Calculated properties

crystal; symmetry; case; functional; E_vac − EF [eV]
T′-type La₃Ni₂O₆(001); -; La termination above 2 O; DFT (r2SCAN); 3.23
Nb₃S₅(10-1); P1; a half layer of Nb termination above 5 S; DFT (r2SCAN); 4.09
Ta₄W₃Fe(011); Pmmm; a half layer of TaFe termination above TaW; DFT (r2SCAN); 3.99
TbPt₄In(110); F-43m; a half layer of Pt termination above TbPt₂In; DFT (r2SCAN); 4.23
LiSiB6; Cmce; (010) surface, ending in Li over Si; DFT (r2SCAN); 4.63
Ho₂AlSi₂(001); Immm; Ho termination above AlSi₂; DFT (r2SCAN); 2.51
SrPd₂Al₅(011); Immm; Al termination above Pd; DFT (r2SCAN); 4.25
FeSb₂O₆(001); P4₂/mnm; SbO₂ termination above SbO₂; DFT (r2SCAN); 5.60
Ca2Ta2O6F; Fd-3m; (111) surface, ending in 3 O over CaTa3; DFT (r2SCAN); 2.68
TaNb2B4; Immm; (011) surface, ending in half a plane of Ta over Nb; DFT (r2SCAN); 3.81
Mo₂FeB₂(110); P4/mbm; a half layer of B termination above Mo₂B₂; DFT (r2SCAN); 4.88
Gd₆FeBi₂(0001); P-62m; Gd₃Bi₂ termination above Gd₃Fe; r2SCAN+rVV10; 3.56
UNi₂B₂C(101); I4/mmm; a half layer of U termination above Ni; DFT (r2SCAN); 2.56
MgZn2-type TiZn₂(10-11); -; Ti termination above TiZn; DFT (r2SCAN); 3.75
Ba₄InIr₃O₁₂(20-1); C2/m; Ba termination above O; DFT (r2SCAN); 3.33
Ni₇PdSi₈(-111); P-1; NiPdSi₂ termination above 2 Ni; DFT (r2SCAN); 4.60
Sc₄Cu₃Ag(100); P4/mmm; 3 Cu (out of Cu₃Ag) termination above 4 Sc; DFT (r2SCAN); 4.09
CuMn2O4; I41/amd; (101) surface, ending in Cu over 3 O; DFT (r2SCAN); 5.62
Cu₂ZnO₄(100); Fd-3m; a half layer of Zn termination above 2 O; DFT (r2SCAN); 5.86
MnAl₃(101); I4/mmm; a half layer of Al termination above Al and Mn; DFT (r2SCAN); 4.16
Ca₃Pd₂Ag(001); P4/mmm; Ag termination above Ca; DFT (r2SCAN); 4.17
LaCrAsO(100); P4/nmm; LaCrAsO termination above LaCrAsO; DFT (r2SCAN); 3.45
Ti₂Ru₃As₂(10-11); R3m; a half layer of As termination above Ti; DFT (r2SCAN); 3.71
NiZnSb; F-43m; (100) surface, ending in half a plane of Ni over ZnSb; DFT (r2SCAN); 4.33
RuGa₃(001); P4₂/mnm; a half layer of Ga termination above RuGa; DFT (r2SCAN); 4.47
SrAu₂Si₂(001); I4/mmm; a half layer of Au termination above Si; DFT (r2SCAN); 4.43
Y₆Ni₂₀P₁₃(10-10); P-6; Y termination above P; DFT (r2SCAN); 3.36
TaRu₃(0001); P-6m2; Ru termination above Ru and Ta; DFT (r2SCAN); 4.74
SmAuAl; Pnma; (001) surface, ending in Al over Au; DFT (r2SCAN); 4.13
LiSr₂Si₃(001); Fddd; 2 Sr termination above LiSi₃; DFT (r2SCAN); 3.18
EuAu₂Si₂(101); I4/mmm; Eu termination above Au; DFT (r2SCAN); 2.11
YIr₆Ge₃Si(10-10); P-6m2; Ir termination above 2 Ir; DFT (r2SCAN); 5.01